DFT results

compound & symmetry & system & functional & result \\
\hline
TaReSi4 & C2/m & (100) surface, 15.8 Å film & WC & average DOS within approximately ±0.2 eV of the Fermi level 0.367 states/eV per atom \\
NbSTe & R3m, no. 160 & 2D form, 2L & vdW-DF-C09 & average DOS within approximately ±0.2 eV of the Fermi level 1.124 states/eV per atom \\
lacunar spinel GaTa4Se8 (001) surface & - & 5.2 Å thick layer & DFT-PBE & average DOS within approximately ±0.2 eV of the Fermi level 0.651 states/eV per atom \\
CrAu4 (110) surface & I4/m, no. 87 & 13.8 Å thick layer & DFT (LDA) & average DOS within approximately ±0.2 eV of the Fermi level 0.541 states/eV per atom; spin polarization around the Fermi energy 36.81 %; maximum atom-resolved spin moment 3.470 Bohr magnetons \\